DFT results

YSc₂As₃ in I4/mmm, on the lattice of YSc2Sb3
functional: PET-OMAD-S (machine-learned potential)
compression modulus: 36 GPa

In4GaP3As2 in Cm
functional: PET-MAD-S 1.6 (machine-learned potential)
compression modulus: 62 GPa

Mg6NAsBi2 in Fm-3m
functional: MACE-MPA-0 (machine-learned potential)
compression modulus: 54 GPa

L10-ordered FeAu
functional: DFT-HSE06
compression modulus: 111 GPa

RuGa₂ in P4/mmm
functional: DFT-HSE06
compression modulus: 148 GPa

RhTeBr in P3m1
functional: BEEF-vdW
compression modulus: 19 GPa

Ta2Co8NiGa in P3m1
functional: MACE-MPA-0 (machine-learned potential)
compression modulus: 202 GPa

Ni₂Al in I4/mmm
functional: SOGGA11
compression modulus: 141 GPa